Calculated properties

first intermediate on the aqueous Si–N cleavage pathway for H3PO4-assisted water attack on the silicon nitride cluster Si(NH2)F2-NH2, 3 further explicit waters, etchant at 1 mol/L, associative path; at this point: adduct by ωB97M-V/SMD//B3LYP-D4 => Wiberg bond index of the Si–N bond to the leaving group 0.44, IAO net charge q(Si) of the central atom 1.92 e, intrinsic atomic orbital (IAO) charge of the departing nitrogen -0.78 e, new-bond Si–O Wiberg index 0.66
the third transition state in the aqueous cleavage of the Si-N bond of Si(NH2)3-NH2 (a cluster model of silicon nitride) by water (helped by H2SO4), 3 further explicit waters, etchant at 1 mol/L, its parts already together, associative path; at this point: 2 H transfers by ωB97M-V/SMD//B3LYP-D4 => Wiberg bond index of the Si–N bond to the leaving group 0.45, IAO net charge q(Si) of the central atom 1.75 e, intrinsic atomic orbital (IAO) charge of the departing nitrogen -0.77 e
the third transition state in the aqueous cleavage of the Si-N bond of Si(OSiH3)2(OH)-NHSiH3 (a cluster model of silicon oxynitride) by OH⁻, 3 further explicit waters, etchant at 1 mol/L, associative path; at this point: Si-N breaks and H transfer by ωB97M-V/SMD//B3LYP-D4 => Wiberg bond index of the Si–N bond to the leaving group 0.34, IAO net charge q(Si) of the central atom 1.83 e, intrinsic atomic orbital (IAO) charge of the departing nitrogen -0.95 e
first transition state in the aqueous cleavage of the Si-N bond of Si(OH)3-N(SiH3)2 (a cluster model of silicon nitride) by HF with H3PO4, 3 further explicit waters, etchant at 1 mol/L, its parts already together, associative path; at this point: Si-F forms by ωB97M-V/SMD//B3LYP-D4 => Wiberg bond index of the Si–N bond to the leaving group 0.67, IAO net charge q(Si) of the central atom 1.86 e, intrinsic atomic orbital (IAO) charge of the departing nitrogen -1.34 e, Wiberg index of the developing Si···F bond 0.26